Calculated properties

Neutral V_Mg in MgB₂S₄ [I4/m, tetragonal] (56-atom cell, from the pure elements) was studied in r²SCAN+D3(BJ)-ATM, where its formation enthalpy equals 4.82 eV. Within PBEsol, neutral S_Se in a sheet of ordered GaTe₀.₂₅Se₀.₂₅S₀.₅ (32-atom cell, from the pure elements) is found to have a formation enthalpy of -0.15 eV. Neutral V_Os in OsTiSr₂O₆ [Fm3̄m, cubic] (40-atom cell, from the pure elements) was studied in r²SCAN+D3(BJ) (remark: doubtful), where its formation enthalpy equals 3.33 eV. Within rVV10, neutral Te_Pt (site 5 of 5) in PtSeTe [P3m1, trigonal] (45-atom cell, from the pure elements) is found to have a formation enthalpy of 1.45 eV. Neutral V_W (next to 8 W) in W₇Ti [Im3̄m, cubic] (32-atom cell, W-rich) was studied in LAK (remark: doubtful: it includes the strain energy of another functional's geometry), where its formation enthalpy equals 4.45 eV. Neutral Ni_In (9-fold site) in In₅NiLa₃ [P31m, trigonal] (27-atom cell, from the pure elements) was studied in MACE-MPA-0 (machine-learned potential), where its formation enthalpy equals 0.46 eV. Within r²SCAN+SOC, a neutral Sb-on-Cu antisite (site 1 of 3) in Ba2Cu4GeSb3 [P-4m2] (30-atom cell, from the pure elements) (remark: doubtful: it includes the strain energy of another functional's geometry) is found to have a formation enthalpy of 1.53 eV. Within r²SCAN+rVV10, neutral V_Pd in Zn₃Pd [C2/m, monoclinic] (32-atom cell, Pd-rich) is found to have a formation enthalpy of 1.91 eV. Within rVV10, neutral Ca_I (site 1 of 2) in HgCa₂I₄ [R3̄m, rhombohedral] (28-atom cell, from the pure elements) is found to have a formation enthalpy of 4.35 eV. Within PET-OMat-S (machine-learned potential), neutral Zn_Ga in GaZn₂Rh₄Ti [P4/mmm, tetragonal] (32-atom cell, from the pure elements) is found to have a formation enthalpy of 0.64 eV. Within PET-OMAD-S (machine-learned potential), neutral Inᵢ in In₉Ag₂Sr₃ [C2/m, monoclinic] (28-atom cell, from the pure elements) is found to have a formation enthalpy of 1.24 eV. Within TM, a neutral Mn-on-Sr antisite (site 3 of 3) in Sr3Mn2FeO9 [P3m1] (45-atom cell, from the pure elements) (remark: doubtful: it includes the strain energy of another functional's geometry) is found to have a formation enthalpy of 5.02 eV. Within LDA, a neutral Mo-on-Rh antisite in Mo2IrRh [Pmm2] (32-atom cell, from the pure elements) (remark: doubtful: it includes the strain energy of another functional's geometry) is found to have a formation enthalpy of 1.33 eV. A neutral Sn-on-Ge antisite (site 6 of 7) in SnGe13 [Imm2] (28-atom cell, Ge-rich) was studied in LDA, where its formation enthalpy equals -0.01 eV. Within HSE06, neutral V_Sb in Au₂InSb [Pm, monoclinic] (32-atom cell, from the pure elements) (remark: doubtful: it includes the strain energy of another functional's geometry) is found to have a formation enthalpy of 0.75 eV. Neutral V_Ca in Ga₂Cu₄LaCa₂ [C2/m, monoclinic] (27-atom cell, from the pure elements) was studied in r²SCAN+rVV10, where its formation enthalpy equals 2.32 eV. Within PBEsol, neutral V_Ca in ordered Ba₀.₅Ca₀.₅CuSi [P3̄m1, trigonal] (24-atom cell, from the pure elements) is found to have a formation enthalpy of 3.94 eV. Neutral Hᵢ in Al₄Ti₂Sc [I4/mmm, tetragonal] (28-atom cell, from the pure elements) was studied in PET-MAD-S 1.6 (machine-learned potential), where its formation enthalpy equals -0.48 eV. Neutral Au_Al in AlAu₂ [I4₁/amd, tetragonal] (30-atom cell, Au-rich) was studied in MS-B86bl (remark: doubtful: it includes the strain energy of another functional's geometry), where its formation enthalpy equals 0.09 eV. A neutral Ba interstitial in Ba2Mg3AlGe4 [P-4m2] (30-atom cell, from the pure elements) was studied in mBEEF (remark: doubtful: it includes the strain energy of another functional's geometry), where its formation enthalpy equals 3.55 eV. Within LAK, a neutral Sn vacancy (next to 2 Si and 2 Sn) in Sn3Ge8Si [Pmm2] (24-atom cell, from the pure elements) (remark: doubtful: it includes the strain energy of another functional's geometry) is found to have a formation enthalpy of 1.31 eV. A neutral W vacancy in TaW2 [I4/mmm] (27-atom cell, W-rich) was studied in PET-OMat-S (machine-learned potential), where its formation enthalpy equals 4.07 eV. Within LDA, neutral In_As (next to 2 Al and 2 In) in ordered In₀.₇₅Al₀.₂₅As [P4̄m2, tetragonal] (32-atom cell, from the pure elements) (remark: doubtful: it includes the strain energy of another functional's geometry) is found to have a formation enthalpy of 2.11 eV. Neutral V_Sr (3-fold site) in Zn₂Sr₂Sb₂O [P6₃/mmc, hexagonal] (42-atom cell, from the pure elements) was studied in HSE06 (remark: doubtful: it includes the strain energy of another functional's geometry), where its formation enthalpy equals 4.91 eV. Neutral Nb_Sn (10-fold site) in Sn₅Nb [Pmma, orthorhombic] (24-atom cell, Sn-rich) was studied in MACE-MPA-0 (machine-learned potential) (remark: doubtful: it relaxed to a cell whose proportions differ from the given one's by over 8%), where its formation enthalpy equals -0.13 eV. Within r2SCAN, neutral Cᵢ in BiIn₂Ni₆Sb [P6̄m2, hexagonal] (30-atom cell, from the pure elements) (remark: doubtful: a reported test of magnetic order or of stability may not show what is said of it) is found to have a formation enthalpy of 0.47 eV. Neutral V_Mg in ordered Mg₀.₂Zn₀.₈ [C2/m, monoclinic] (30-atom cell, Zn-rich) was studied in r²SCAN+D3(BJ)-ATM (remark: doubtful), where its formation enthalpy equals 0.74 eV. Within r2SCAN, neutral V_Sb (site 4 of 4) in AlIn₅As₂Sb₄ [P1, triclinic] (36-atom cell, from the pure elements) (remark: doubtful) is found to have a formation enthalpy of 3.00 eV. Neutral V_Zr in ZrBaP₂ [R3̄m, rhombohedral] (28-atom cell, from the pure elements) was studied in PBEsol, where its formation enthalpy equals 7.18 eV. Neutral V_Zn (6-fold site) in Zn₂Ca [P6₃/mmc, hexagonal] (36-atom cell, Zn-rich) was studied in PET-OMAD-S (machine-learned potential), where its formation enthalpy equals 1.41 eV. Within PBEsol, neutral V_Au in Zn₆Au₃Ca₂ [P31m, trigonal] (33-atom cell, from the pure elements) is found to have a formation enthalpy of 1.46 eV. Within r2SCAN, neutral Baᵢ in VInBaF₆ [P3m1, trigonal] (27-atom cell, from the pure elements) is found to have a formation enthalpy of -1.67 eV.